Simulation summary

KCuMn3S4 (Ima2) | PBE | computed band gap 0.71 eV
Be2Fe(PO4)2 (P-4) | r²SCAN+U | volume 11.1 Å³/atom
strontium metavanadate (SrV2O6) (Cmce), nonmagnetic calculation | r²SCAN+rVV10 | shear modulus 17.3 GPa | Young's modulus 40.9 GPa
LiGe (P42/mmc) | r²SCAN | net moment 0.00 μB/atom
Li3Co2(PO4)(P2O7) (C2) | r²SCAN+U | volume 10.5 Å³/atom
U3TiSb5 (P63/mcm) | PBE | energy of formation -0.40 eV/atom
Bi2Sn5Te6Se2 (P-3m1) | r²SCAN+rVV10 | volume 31.3 Å³/atom
rosiaite-type lead metaantimonate | r²SCAN+rVV10 | net moment 0.00 μB/atom
K2NaSn3Bi3 (P63mc), nonmagnetic calculation | r²SCAN | density 5.42 g/cm³ | cohesive energy 2.47 eV/atom
La2TeO6 (Fm-3m) | PBE | energy of formation -2.29 eV/atom
TiSi5O12 (I222) | r²SCAN | volume 13.6 Å³/atom
NiFeF6 (C2/m) | r²SCAN+U | volume 12.8 Å³/atom